Computed values

## Cd6SSe5 [R3], Sb substitutional on Cd (Sb_Cd) (site 1 of 4), substitution level 1/12
r2SCAN results
ΔE_sub: 2.66 eV

## Sc2LaAlO6 [R3], Cd substitutional on Al (Cd_Al), substitution level 1/4
WC results
remark: doubtful: it includes the strain energy of another functional's geometry
ΔE_sub: 5.74 eV

## ordered Sc0.8In0.2N [C2/m], C substitutional on N (C_N) (next to 2 In and 4 Sc), substitution level 1/15
PBEsol results
remark: doubtful: it includes the strain energy of another functional's geometry
ΔE_sub: 3.88 eV

## rock-salt lead(II) telluride, As substitutional on Te (As_Te), substitution level 1/16
rev-vdW-DF2 results
remark: doubtful
ΔE_sub: 1.32 eV